DFT results

compound; case; theory; remark; result
pristine Ru(0001); "band of the C-C stretch of CH bonded to two C and Ru (mixed with the bend of CH bonded to two C and two Ru; the 4th highest in wavenumber of 4 such; one mode per cell) at the reacting site after the step RuCp2 → C10H9Ru* + H* (RuCp2 dissociates at a C-H bond of a ring), in-plane cell area of 1.0 nm²"; rev-vdW-DF2; "not checked against measurements; the product may have lower forms"; IR intensity per cell with the field normal to the surface 1.0 km/mol
aminated m-HfO₂(001) carrying 3.8 μ2-NH₂ and 3.8 μ2-OH per nm²; "band of the bend of OH bonded to two Hf and Mo (the lower in wavenumber of 2 such; 2 modes per cell) at the reacting site after the step N-H* + MoO2Cl2 → N-MoO2Cl* + HCl, in-plane cell area of 1.1 nm²"; r2SCAN+rVV10; "not checked against measurements; the product may have lower forms; less sure, as it couples to atoms that were held"; IR intensity per cell with the field normal to the surface 22 km/mol
amorphous InGaZnO₄ slab bearing 6.9 OH per square nanometer of surface; "band of the antisymmetric deformation of CH3 bonded to C (mixed with the scissor of CH2 bonded to C and N; 4 modes per cell) at the reacting site before the step O-SiH2(NEt2)* + H2O → O-SiH2(OH)* + HNEt2 (earlier: SiH2(NEt2)2 binds at O-H and loses NEt2 as HNEt2), in-plane cell area of 1.2 nm²"; DFT-PBEsol; "not checked against measurements; one small patch, and a learned potential made the glass; rough, from few k-points"; IR band intensity per simulation cell (sum over both field directions parallel to the surface) 18 km/mol
amorphous SiO2 with 4.1 OH per nm²; "band of the O-H stretch of hydrogen-bonded OH bonded to Si (the 3rd highest in wavenumber of 3 such; one mode per cell) at the reacting site after the step O-H* + SiMe3(OMe) → O-SiMe2(OMe)* + CH4, 1.5 nm² cell"; DFT-PBEsol; "not checked against measurements; one small patch, and a learned potential made the glass; the product may have lower forms; rough, from few k-points"; IR band intensity per simulation cell (sum over both field directions parallel to the surface) 2700 km/mol
clean Si0.5Ge0.5(001)-2×1; "band of the twist of SiH2 bonded to two Si (mixed with the wag of SiH2 bonded to two Si; rock of SiH3 bonded to Si; one mode per cell) at the reacting site after the step Si2H6(g) → Si2H5* + H* (at the two atoms of one dimer (bare Si and bare Si)), 2.5 nm² cell"; r2SCAN+rVV10; "not checked against measurements; the product may have lower forms"; IR intensity per cell with the field normal to the surface 6.8 km/mol
bare Mo(110); band of the symmetric C-H stretch of CH3 bonded to C (one mode per cell) at the reacting site after the step ZnEt2 → ZnEt* + Et*, 1.1 nm² cell; rev-vdW-DF2; "not checked against measurements; the product may have lower forms"; IR intensity per cell with the field normal to the surface 3.8 km/mol
amorphous Al₂O₃ slab bearing 7.2 OH per square nanometer of surface; "band of the Al-O stretch of OH bonded to Al (mixed with the motion of the slab's own bonds; the higher in wavenumber of 2 such; one mode per cell) at the reacting site before the step O-H* + HfCl4 → O-HfCl3* + HCl, in-plane cell area of 1.1 nm²"; DFT-PBEsol; "not checked against measurements; one small patch, and a learned potential made the glass; other bonds also changed, which the equation doesn't show"; IR intensity per cell with the field normal to the surface 44 km/mol
otherwise H-covered Si(110); band of the Si-H stretch of SiH bonded to Ge and two Si (one mode per cell) at the reacting site after the step SiHCl3(g) → SiHCl2* + Cl* (at two bonded surface atoms (bare Ge and bare Ge)), 1.3 nm² cell; DFT-PBEsol; "not checked against measurements; the product may have lower forms"; IR intensity per cell with the field normal to the surface 2.4 km/mol
pristine Ir(111); "band of the in-plane vibration of H bonded to three Ir (the lower in wavenumber of 2 such; one mode per cell) at the reacting site after the step Me* → CH2* + H* (earlier: Me is adsorbed alone), in-plane cell area of 1.0 nm²"; r2SCAN+rVV10; "not checked against measurements; other bonds also changed, which the equation doesn't show; the product may have lower forms"; IR intensity per cell with the field normal to the surface 0.1 km/mol
β-Si3N4(0001) with 6.0 NH2 and 6.0 NH per nm²; band of the symmetric N-H stretch of weakly hydrogen-bonded NH2 bonded to Si (2 modes per cell) at the reacting site after the step N-H* + Mo(NtBu)2(NMe2)2 → N-Mo(NtBu)2(NMe2)* + HNMe2, 1.5 nm² cell; DFT-PBEsol; "not checked against measurements; the product may have lower forms"; IR intensity per cell with the field normal to the surface 13 km/mol
AlN(10-10) slab with a single H adsorbed on every top-layer N and a single NH₂ on every top-layer Al; "band of the twist of NH2 bonded to Al and Hf (mixed with the bend of NH bonded to three Al; one mode per cell) at the reacting site after the step N-H* + N-Hf(NH2)3* → (N)2Hf(NH2)2* + NH3 (earlier: HfCl4 binds at N-H and loses Cl as HCl, then NH3 replaces the grafted group's Cl with NH2, releasing HCl (three times)), in-plane cell area of 0.9 nm²"; DFT-PBEsol; "not checked against measurements; the product may have lower forms"; IR intensity per cell with the field normal to the surface 0.2 km/mol
clean (100) face of germanium with p(2×2)-ordered buckled dimers; "band of the rock of CH3 bonded to Si (mixed with the antisymmetric Si-C stretch of CH3 bonded to Si; the 2nd highest in wavenumber of 3 such; 2 modes per cell) at the reacting site after the step SiMe3(NMe2) → SiMe3* + NMe2*, in-plane cell area of 1.3 nm²"; rev-vdW-DF2; "not checked against measurements; the product may have lower forms"; IR intensity per cell with the field normal to the surface 1.3 km/mol